Calculated properties

perovskite SrTiO₃:Ba (1 Ba_Sr per 4 f.u.), Pm phase, (001) thin film with +2% in-plane biaxial strain, axes apc ≤ bpc / LDA (remark: not checked against measurements; functionals give different space groups; for one orientation of the dopants) / lattice parameter a: 3.957 angstrom / unit-cell edge length b: 3.957 angstrom / length of lattice vector c: 3.824 angstrom / V/Z: 59.87 Å³ / ⟨B–X–B⟩ angle (B = octahedral cation, X = bridging anion): 171.5 deg
gas-phase reaction WOCl4 → WOCl3 + Cl / rev-vdW-DF2//PBE0-D3(BJ) / ΔrH(298 K): 315.2 kJ mol⁻¹
an O vacancy near the interface of amorphous Al2O3 on amorphous InGa3Zn2O8, 2.6 Å into the amorphous InGa3Zn2O8 from interface 1, at a site bonded to 1 Ga + 2 Zn / HSE06 (remark: one site in one model) / total spin magnetisation in charge state +1: 1 μB / shortest distance between neighboring atoms across the vacancy, Ga-Zn, charge state +1: 3.06 angstrom / peak single-atom spin from Hirshfeld population analysis, on Ga, in the +1 charge state: 0.39 μB
the Σ51 (117)[1-10] symmetric tilt grain boundary in diamond-cubic Si / PBEsol (remark: not checked against measurements; may depend on the cell's size) / interfacial work of separation: 2.23 J m⁻²
A15 V₃Sb, relaxed using the r2SCAN functional / LAK + Boltzmann transport with a constant mean free path (remark: the same calculation in r2SCAN missed its lab check) / low-field Hall coefficient R0 at T = 295 K: 9.67 ×10⁻¹⁰ m³/C
C + Pd system (two neutral atoms in free space), head-on approach along the lowest potential curve found, at the stated c.m. energy / scalar-relativistic r2SCAN (remark: not checked against measurements) / closest-approach distance at 1000 eV: 0.4085 angstrom / closest-approach distance at 3000 eV: 0.2636 angstrom
3L WSe₂ (AbA-BcB-CaC), stacking listed bottom to top, anions in uppercase, under an out-of-plane electric field D/ε0, positive pointing up, fixed atomic positions, step = top minus bottom vacuum potential, excluding the drop of the applied field itself / rev-vdW-DF2 (remark: not checked against measurements) / potential step under an external out-of-plane electric field of -2 V/nm: -3509.4 mV / potential step under an external out-of-plane electric field of -1 V/nm: -1807.5 mV / potential step under an external out-of-plane electric field of -0.4 V/nm: -787.1 mV / potential step under an external out-of-plane electric field of 0 V/nm: -106.7 mV / potential step under an external out-of-plane electric field of 0.4 V/nm: 573.7 mV / potential step under an external out-of-plane electric field of 1 V/nm: 1594.2 mV
Σ99(771) symmetric tilt grain boundary with rotation axis [1-10] in fcc aluminum / PBEsol (remark: the same calculation in r2SCAN missed its lab check) / GB energy: 0.386 J m⁻²
Hf in place of one Si atom 4.5 Å below the Si-terminated CoSi2(111) surface / rev-vdW-DF2 (remark: this method missed its lab check on pure metals; the thin clean slab is slightly more stable with its upper planes slid) / substitution energy of Hf for Si relative to bulk Hf and bulk Si: 0.36 eV / E_segr from a like site at 6.1 Å depth to this site (negative if exothermic): -0.01 eV
HCHO adsorbed on the clean Rh(111) surface, non-dissociative adsorption, θ = 1.01 nm⁻² / RPBE / closest bonding distance of adsorbate C to surface Rh: 2.09 angstrom
substitutional Sn on the Se site in freestanding InSe monolayer / r2SCAN+rVV10 / ground-state charge for electron chemical potential at midgap: 0.00 e
an N vacancy near the interface of Si3N4 on Si(111), 3.6 Å into the amorphous Si3N4 from interface 2, at a site bonded to 3 Si, Fermi level at the VBM of Si, against N2 molecules / HISS (remark: one site in one model; the carrier is trapped on other atoms nearby; not converged with the cell's size; not checked against measurements) / defect formation energy in charge state +2: 1.37 eV / defect formation energy in charge state 0: 2.99 eV
missing oxygen atom in amorphous Ga-Zn oxide with an Ga-to-Zn atomic ratio of 2:1, mean over samples, Fermi level at the conduction band minimum, against ½O₂ / DD-PBE0 (remark: a learned potential made the glass; not checked against measurements) / site-minimum formation energy, charge +2: 4.53 eV / site-minimum formation energy, charge 0: 2.90 eV
Cl-covered Si(001)-2×1, reaction SiH3(g) + Cl* → SiH3Cl(g) (abstraction by a radical) at a surface Ge atom next to Ge, 2.36 nm² cell / HSE06-D3(BJ)//r2SCAN+rVV10 (remark: r2SCAN+rVV10 missed its lab check on barriers; a barrierless path may exist) / ΔE‡ (from the adsorbed state): 0.00 eV / ΔETS with reactants at infinite separation as reference: -0.19 eV / ΔE‡_rev (adsorbed products): 1.16 eV / overall energy barrier including desorption (largest rise from any state to a later one): 0.33 eV
4H-SiC [P63mc], N on C's site next to a vacancy of C, 4H polytype, charge 0, Cs symmetry, atom: the defect's N, with 3 Si as neighbours / HSE06 at r2SCAN's lattice / Einstein frequency along the stiffest axis (all other atoms fixed): 721 1/cm
GeSi₃ [P-4m2], substitutional Na impurity at the Si site, ordered alloy, host site 2g (neighbors: 2 × Si, 2 × Ge, ⟨d⟩ = 2.38 Å) / r2SCAN with HSE06 band edges (remark: a charge may not be stable; this method missed its lab check) / charge-state transition level (−2/0) referenced to the VBM: 0.92 eV / charge-state transition level (−2/0) under the CBM: 0.00 eV
gaseous Si(OSiH3)3(N(CH3)2) / ωB97X-D3(BJ) / dipole moment: 1.27 D
Co [Fm-3m], complex of two manganese atoms replacing two cobalt atoms, supercell, N_sites = 108 / r2SCAN (remark: this method missed its lab check on indium's pairs in Cu and Ag; r2SCAN overstates cobalt's moment) / Eb of the most stable configuration found (Eb > 0 for attraction): 0.000 eV
the aqueous cleavage of the Si-O bond of Si(OSiH3)2(SiH3)-OSiH3 (a cluster model of silicon's native oxide) by water (helped by H3PO4), 3 further explicit waters, etchant at 1 mol/L, direct path with no adduct / LC-ωPBE-D3(BJ)/SMD//B3LYP-D4 (remark: this method missed its lab check; the change with temperature is unreliable) / log10 of the per-bond transition state theory rate in s⁻¹ at 80 °C in 1 M etchant: -2.4 / log10 of the per-bond transition state theory rate in s⁻¹ at 160 °C in 1 M etchant: -1.7
I-adsorbed Cu(110) (θ = 2.8 I/nm², initially adsorbate-free surface), cell area 0.72 nm² / rev-vdW-DF2//r2SCAN+rVV10 (remark: r2SCAN+rVV10 missed its lab check on level shifts) / work function Φ: 4.59 eV / modification-induced work function change, ΔΦ: -0.13 eV
H-passivated Ge₀.₈₇₅Sn₀.₁₂₅(001)-2×1, except at the reaction site, pseudomorphic to Ge with −1.9% in-plane strain, reaction Cl* + H* → HCl(g) (recombinative desorption) at the two atoms of one dimer (Ge-Cl and Ge-H), surface supercell of 2.56 nm² / r2SCAN+rVV10 (remark: one random arrangement of the alloy) / ZPVE correction to the activation barrier: -0.06 eV / ΔE_ZPE of the reaction, with the products at infinite separation: -0.06 eV
otherwise H-passivated Ge(001)-2×1 surface, reaction SiH3CH3(g) → SiH2CH3* + H* (dissociative adsorption) at the two atoms of one dimer (bare Ge and bare Ge), surface supercell of 2.56 nm² / HSE06-D3(BJ)//r2SCAN+rVV10 with a ωB97M-V cluster correction (remark: not checked against measurements) / precursor-state adsorption energy before reaction (negative = bound): -0.57 eV / ΔE_rxn from the separated reactants to the product: -1.83 eV
non-crystalline HfO₂ with 6.7 surface OH groups per square nanometer, HfCl4 adsorbed on a full inhibitor layer of 2,2,6,6-tetramethyl-3,5-heptanedione (enol) (bound by Hthd + OH* → C11H19O2* + H2O; 1.7 per nm²), supercell area of 1.19 nm² / r2SCAN+rVV10 (remark: one patch of a glass that a learned potential made) / nearest-neighbor distance from the molecule's Hf to inhibitor H: 3.09 angstrom / precursor Hf height above the top non-hydrogen atom of the undisturbed layer: -0.1 angstrom / net molecular charge in the adsorbed state (Bader partitioning): 0.00 e
gadolinium and niobium co-doped tetragonal-phase ZrO₂ (P42/nmc), at 12.5% and 12.5% of cation sites, respectively, relaxed lattice parameters and positions (zero stress), one Zr₂₄Gd₄Nb₄O₆₄ SQS, no configurational averaging / HSE06 on r2SCAN+rVV10 geometries (remark: not checked against measurements; 4f levels left out) / calculated band gap (counting any defect levels): 4.84 eV